crystal  space group  functional  result
CoPdNi$_{4}$  No. 216  PBEsol  density of states within about 0.2 eV of the Fermi level 1.564 states/eV per atom; spin polarisation near the Fermi level -71.06 %; shear modulus (Hill average) 92.44 GPa; Young's modulus (Hill average) 242.0 GPa; elastic constant C11 311.9 GPa; elastic constant C12 160.9 GPa
ZrNbV$_{4}$  No. 216  rev-vdW-DF2  density of states within about 0.2 eV of the Fermi level 1.657 states/eV per atom
YRu$_{2}$B$_{2}$  No. 139  MS1  density of states within about 0.2 eV of the Fermi level 0.421 states/eV per atom
ZrRhCuSi$_{2}$  No. 119  revTPSS  density of states within about 0.2 eV of the Fermi level 0.460 states/eV per atom